{"compound": "the gas-phase ligand exchange SiF4 + Zn(C2H5)2 → SiF3CH2CH3 + Zn(C2H5)F", "method": "r2SCAN-D4//ωB97X-D3(BJ)", "remark": "not checked against measurements", "enthalpy of the singlet transition state relative to the separated reactants at 298 K [kJ/mol]": 69.4}
{"compound": "gas-phase reaction AsH2(tBu) → AsH + isobutane", "method": "PBE0-D3(BJ)", "remark": "not checked against measurements; the products need a change of spin", "one-step enthalpy of the transition state relative to the reactants at 298 K [kJ/mol]": 198.0, "ΔS^‡ for one step at 298 K, 1 bar [J/(mol K)]": 5}